Calculated properties

r2SCAN predicts that LiMgRh3Zn in P-6 has a crystal density of 8.12 g cm⁻³, an E_compound − E_competing phases of 70 meV per atom, an E_coh per atom of 3.81 eV/atom and a total DOS at the Fermi energy of 0.36 per eV per atom. r2SCAN predicts that Pt3CdIn2 in P6/mmm has a crystal density of 12.56 g cm⁻³, an E_compound − E_competing phases of 23 meV per atom, an E_coh per atom of 4.35 eV/atom and a total DOS at the Fermi energy of 0.33 per eV per atom. r²SCAN+rVV10 gives In3AsTe3 in R3m a crystal density of 5.68 g cm⁻³, an E_compound − E_competing phases of 6 meV per atom and an E_coh per atom of 3.04 eV/atom. r²SCAN+rVV10 predicts that SrTa2Cl12 in I4122 (no spin) has a crystal density of 3.50 g cm⁻³ and an E_coh per atom of 4.19 eV/atom. r²SCAN+rVV10 predicts that Pd2Ga in Pnma has a crystal density of 10.85 g cm⁻³, an E_compound − E_competing phases of -35 meV per atom, an E_coh per atom of 4.63 eV/atom and a total DOS at the Fermi energy of 0.40 per eV per atom. r²SCAN+rVV10 predicts that RbBr2Cl in Pmc2_1 has a crystal density of 3.43 g cm⁻³, an E_compound − E_competing phases of 33 meV per atom and an E_coh per atom of 2.41 eV/atom. When Bi4TeS2 (R-3m) is measured, the density is 8.18 g/cm³ (joséite, measured on natural mineral). rev-vdW-DF2 gives Bi4TeS2 in R-3m a crystal density of 8.02 g cm⁻³, an E_compound − E_competing phases of 55 meV per atom and a total DOS at the Fermi energy of 0.07 per eV per atom. r2SCAN predicts that BaCdTi2O6 in Pmc2_1 has a crystal density of 5.96 g cm⁻³, an E_compound − E_competing phases of 71 meV per atom and an E_coh per atom of 5.86 eV/atom.